1. rhombohedral MgZnO2 in R-3m: DFT (PBEsol) (remark: doubtful: it includes the strain energy of another functional's geometry) ΔE (vs. Pmmn phase) 4.21 meV/atom
2. HfZrO4 in I41/a: MACE-MPA-0+D3(BJ) (machine-learned potential) ΔE (vs. Pmmn phase) -0.48 meV/atom
3. hexagonal CoSi in P6_3/mmc: DFT (r2SCAN) (remark: doubtful: it includes the strain energy of another functional's geometry) ΔE (vs. Pmmn phase) 554.9 meV/atom
4. Ag3Sb in P-6m2: PBE+D3(BJ) (remark: doubtful: it includes the strain energy of another functional's geometry) ΔE (vs. Pmmn phase) 125.9 meV/atom
5. Ni3Fe in Fm-3m: DFT (LDA) (remark: doubtful: it includes the strain energy of another functional's geometry) ΔE (vs. Pmmn phase) 107.3 meV/atom